Computed values

## cubic LiMgPtSb in F4̄3m
r2SCAN results
ΔEf: -0.66 eV atom⁻¹

## rhombohedral lutetium triiodide in R3̄
DD-RSH-CAM with spin-orbit coupling results
computed DD-RSH-CAM Eg(min. direct) − Eg(fundamental): 0.37 eV

## YO(OH) in P21/m
PBE results
density: 4.49 g/cm3
formation energy ΔEcp relative to the most competing phases: -11 meV per atom
cohesive energy Ec: 5.82 eV atom⁻¹

## tetragonal Cs₂BaSrSb₂ in P4/nmm
HSE06 results
computed band gap: 1.71 eV

## monoclinic Cu₄Be₃B₃S₁₀ in C2
PBE results
ΔEf: -0.54 eV atom⁻¹

## orthorhombic PbPoS₃ in Pnma
r2SCAN+rVV10 results
ΔEf: -0.32 eV atom⁻¹

## CuFe2O4 in Cm
r2SCAN results
V/N: 10.4 Å³ per atom

## hexagonal PaIr₂Ga in P6₃/mmc
PBEsol results
V/N: 17.8 Å³ per atom